Computed values

[B2GP-PLYP-D3(BJ)//ωB97X-D3(BJ)] gas-phase DEA reaction CHFClBr + e⁻ → CFClBr + H⁻ (remark: not checked against measurements): 0 K thermochemical threshold energy = 3.51 eV
[B2GP-PLYP-D3(BJ)//ωB97X-D3(BJ)] the gas-phase dissociative ionization e⁻ + GeF3 → GeF2 + F⁺ + 2 e⁻ (remark: not checked against measurements): 0 K thermochemical threshold energy = 20.22 eV